DFT results

## HCN adsorbed on Ru(0001) precovered with 5.9 N per nm², 1.02 nm² cell
rev-vdW-DF2 results
smallest bond length between C of the adsorbate and Ru of the surface: 2.13 angstrom
smallest bond length between N of the adsorbate and Ru of the surface: 2.00 angstrom
internal C-H bond length of the adsorbate: 1.10 angstrom
internal C-N bond length of the adsorbate: 1.33 angstrom